DFT results

GLLB-SC run on spinel Ge3N4 finished: electron effective mass = 0.18 m_0
PBEsol run on Al2InN3 (Immm) finished: mean atomic volume = 9.8 Å3/atom
r2SCAN+rVV10 run on V5B2Si (I4/mcm), +2.4% uniaxial strain along [100], other dimensions held finished: theoretical electronic band gap = 0.00 eV
PBEsol run on Ga5AlP6 (Cm), +3% biaxial strain in the (001) plane finished: electron effective mass = 0.30 m_0
SevenNet-0 (machine-learned potential) run on NiAuCo2In2 (P3m1) finished: formation energy from the elements = 0.09 eV atom⁻¹
PBE run on CaRuO3 (I4/mcm) finished: magnetization M = 0.37 μB per atom
r2SCAN run on TaMoS4, freestanding sheet, on the lattice of TaMoSe4 finished: near-Fermi-level density of states (DOS, window half-width ≈ 0.2 eV) = 0.343 states/eV per atom
r2SCAN run on In4Al2N4AsP (Cm), +3% uniaxial strain along [010] finished: maximum first-shell As–neighbour separation r_max = 2.579 Å, mean lateral strain ε_lat = -0.902 %